Ta2FeCoSnSb (R3m) | r2SCAN+rVV10 | shear modulus: 99 GPa | Young's modulus: 254 GPa
Tb₂BeGe₂ (P4/mbm) | r²SCAN | shear modulus: 46 GPa | Young's modulus: 117 GPa
Heusler Ru₂TiAl | r²SCAN | shear modulus: 98 GPa | Young's modulus: 257 GPa
Mg2AlSbN4 (Pmn21) | r²SCAN | shear modulus: 79 GPa | Young's modulus: 200 GPa
Ca₄ZnSi₇ (P3m1) | r²SCAN | shear modulus: 40 GPa | Young's modulus: 98 GPa
As₄S₆ (Fd-3m) | r2SCAN+rVV10 | shear modulus: 4 GPa | Young's modulus: 10 GPa; vs measured: As4S6 (amorphous): shear modulus 6.24 GPa (glass, listed for glass transition range); As4S6 (amorphous, glass): Young's modulus 16 GPa
Be2ScTaO6 (R-3) | r²SCAN | shear modulus: 108 GPa | Young's modulus: 275 GPa
BaPb₂ (R-3m) | r²SCAN | shear modulus: 19 GPa | Young's modulus: 46 GPa
CuMnPt2O7 (P-1) | r2SCAN+U | shear modulus: 83 GPa | Young's modulus: 217 GPa
CuB₃SeS₃ (C2/m) | r²SCAN | shear modulus: 59 GPa | Young's modulus: 143 GPa
CaRhIn₂ (Cmcm) | r²SCAN | shear modulus: 24 GPa | Young's modulus: 66 GPa
BaCdOS (P63mc) | r²SCAN | shear modulus: 22 GPa | Young's modulus: 59 GPa
MnAl12 (Im-3) | r²SCAN | shear modulus: 66 GPa | Young's modulus: 156 GPa
Ba₂TiTaO₆ (Fm-3m) | r²SCAN | shear modulus: 105 GPa | Young's modulus: 263 GPa
Tl₄Pb₂Bi (Immm) | r²SCAN | shear modulus: 8 GPa | Young's modulus: 22 GPa
SbP (Pnma) | r2SCAN+rVV10 | shear modulus: 23 GPa | Young's modulus: 56 GPa